Calculated properties

crystal	symmetry	method	remark	result
As2S2Se	R-3m	HSE06+D3(BJ)	doubtful	electron effective mass 0.19 m₀
MgCd2ZnSe4	P-42m	PBEsol	-	volume 26.2 A^3/atom